Computed values

CrFeNi6 (space group #123) by PBEsol => density of states within about 0.4 eV of the Fermi level 1.133 states/eV per atom, spin polarisation near the Fermi level 5.95 %, largest spin moment on one atom 2.954 μB
Cr4BiSe8 (space group R-3m) by r2SCAN+rVV10 => density of states within about 0.4 eV of the Fermi level 0.350 states/eV per atom, spin polarisation near the Fermi level 74.68 %, largest spin moment on one atom 3.136 μB